Simulation summary

At the r2SCAN level, Ge2As2S7 in Pc shows a theoretical energy gap of 2.29 eV.
At the r2SCAN level, tetragonal TiCu3Si in P4/nmm, No. 129 shows a theoretical energy gap of 0.00 eV.
At the r²SCAN+rVV10 level, rhombohedral Dy6H8S5 in R-3m, No. 166 (remark: 4f levels left out) shows a theoretical energy gap of 1.56 eV.
According to DD-r²SCANH with spin-orbit coupling, tetragonal GaVO4 in I-4, No. 82 has a theoretical energy gap of 7.10 eV.
According to r²SCAN+U, trigonal BaSrCu12O8 in P3121, No. 152 has a theoretical energy gap of 1.38 eV.
According to DD-r²SCANH, parawollastonite (CaSiO3) in P21/c, No. 14 has a theoretical energy gap of 8.82 eV.
According to r2SCAN, cubic VCo3 in Pm-3m, No. 221 has a theoretical energy gap of 0.00 eV.
According to HSE06, orthorhombic PbLa2Ti4O12 in Amm2, No. 38 has a theoretical energy gap of 3.50 eV.
In the lab, SnO2 (P42/mnm) shows a band gap of 3.7 eV (n-type). At the TASK level, anatase-type SnO2 shows a theoretical energy gap of 3.33 eV.
In the lab, AgInS2 (chalcopyrite, I-42d) shows a band gap of 1.9 eV (298 K, low-temperature form). According to HSE06, tetragonal AgInS2 in P-4m2, No. 115 has a theoretical energy gap of 1.31 eV.
At the HSE06 level, BaSr2Nb4O8Te in P21/m shows a theoretical energy gap of 1.58 eV.
According to HSE06, rhombohedral AlSi8As in R3m, No. 160 has a theoretical energy gap of 0.51 eV.
At the r²SCAN+rVV10 level, cubic CsRbTlAsTe3 in P213, No. 198 shows a theoretical energy gap of 1.49 eV.
As measured, As4O6 (Fd-3m) has a band gap of 4.0 eV (senarmontite type). At the r²SCAN+rVV10 level, arsenolite (As4O6) shows a theoretical energy gap of 4.52 eV.
According to HSE06, orthorhombic CdZnInOF5 in Pna21, No. 33 has a theoretical energy gap of 3.74 eV.
At the HSE06 level, triclinic (BF3)(PF3) in P1, No. 1 shows a theoretical energy gap of 7.39 eV.
According to DD-RSH-CAM with spin-orbit coupling, MgZnAl4S8 in F-43m has a theoretical energy gap of 3.96 eV.
According to HSE06, orthorhombic CsLiAlF5 in Imma, No. 74 has a theoretical energy gap of 9.04 eV.
At the GW (G0W0@r²SCAN) level, trigonal Si6As8Se3 in P31m, No. 157 (start: r²SCAN) shows a theoretical energy gap of 1.41 eV.
At the r2SCAN level, FeCo2Si6 in P-3m1 shows a theoretical energy gap of 0.00 eV.
According to r²SCAN+rVV10, hexagonal Ca2Sn3Si3O11 in P-6, No. 174 has a theoretical energy gap of 2.79 eV.
According to r2SCAN, Mo2OsAl4B2 in Cmmm has a theoretical energy gap of 0.00 eV.
At the G0W0 with spin-orbit coupling level, cubic MgCd3Te4 in P-43m, No. 215 shows a theoretical energy gap of 2.06 eV.
According to r²SCAN+rVV10, HgCdSe2 in P-4m2 has a theoretical energy gap of 0.14 eV.
At the HSE06 level, garnet Li3Nd3Te2O12 (remark: 4f levels left out) shows a theoretical energy gap of 5.31 eV.
At the r2SCAN level, trigonal Mn2TiO6 in P-31m, No. 162 shows a theoretical energy gap of 2.10 eV.
According to r2SCAN, SrMgNiH4 in P213 has a theoretical energy gap of 2.11 eV.
At the r2SCAN level, hexagonal YCoSn in P-62m, No. 189 shows a theoretical energy gap of 0.00 eV.
According to r2SCAN, NaMg7Fe4H24 in P-43m has a theoretical energy gap of 0.00 eV.
According to HSE06, monoclinic Mg2AsI6Br in C2/m, No. 12 has a theoretical energy gap of 3.21 eV.
At the HSE06 level, matsubaraite (Sr4Ti5Si4O22) in C2/m, No. 12 shows a theoretical energy gap of 3.58 eV.
According to DD-r²SCANH with spin-orbit coupling, hexagonal CaAs2O6 in P63/mcm, No. 193 has a theoretical energy gap of 7.28 eV.